First-principles data

At the DD-PBE0 on HSE06 geometries level, O on As's site next to Te on As's site in zinc-blende GaAs [F-43m] (charge +1, spin 1/2, about C1 symmetry, nucleus: As with 4 Ga at 2.42 to 2.46 Å, 2.46 Å from the atom with the most spin) (remark: this charge is never the stable one) shows an arsenic-75 quadrupolar coupling constant CQ of -18.9 MHz and a spin density integrated over the atom's Voronoi cell of 0.051 electrons.